DFT results

At the r2SCAN meta-GGA level, arsenic on the nitrogen site in hexagonal GaN (q = 0) (remark: such values missed their lab check, which had only other elements) shows an initial-state Ga 2p BE shift vs. the perfect crystal (avg. of 4 atoms, 2.3 Å from defect center) of 0.10 eV, a ΔEB(Ga 2p) w.r.t. perfect bulk (initial-state approx., 1 atom, 3.2 Å from defect center) of 0.14 eV and a ΔEB(Ga 2p) w.r.t. perfect bulk (initial-state approx., 1 atom, 3.7 Å from defect center) of 0.06 eV. At the r2SCAN meta-GGA level, a gallium–nitrogen defect pair (Ga_i–N_O) in monoclinic Ga2O3 (+2 charge state, on the gallium site coordinated by 4 O at 1.84 to 1.87 Å and the oxygen site coordinated by 3 Ga at 1.84 to 1.94 Å) (remark: such values missed their lab check, which had only other elements) shows a ΔEB(Ga 2p) w.r.t. perfect bulk (initial-state approx., 1 atom, 1.3 Å from defect center) of 0.88 eV, a ΔEB(Ga 2p) w.r.t. perfect bulk (initial-state approx., 1 atom, 1.4 Å from defect center) of 1.26 eV, a ΔEB(Ga 2p) w.r.t. perfect bulk (initial-state approx., 1 atom, 2.7 Å from defect center) of 0.51 eV, a ΔEB(Ga 2p) w.r.t. perfect bulk (initial-state approx., 1 atom, 2.8 Å from defect center) of 0.50 eV, a ΔEB(Ga 2p) w.r.t. perfect bulk (initial-state approx., 1 atom, 3.6 Å from defect center) of 0.96 eV and a ΔEB(Ga 2p) w.r.t. perfect bulk (initial-state approx., 1 atom, 3.8 Å from defect center) of 1.47 eV.